Within PBE, AlIn2GaN4 (Cm) (+1.5% shear strain between [010] and [100]) is found to have a hole mass (harmonic mean over directions) of 0.267 m_e, an energy relative to the unstrained cell of 0.656 meV/atom and a shear stress of 1.041 GPa.
Within WC, PbZnSSe (#156) (pressurized to 4 GPa) is found to have a hole mass (harmonic mean over directions) of 0.602 m_e.
Within GLLB-SC, Tl2TeCl6 (Fm-3m) (+2% uniaxial strain along [001], other dimensions held) is found to have a hole mass (harmonic mean over directions) of 2.637 m_e.
the scandium tantalum vanadium oxide Sc2TaVO8 (#82) was studied in r²SCAN+rVV10, where its hole mass (harmonic mean over directions) equals 2.176 m_e.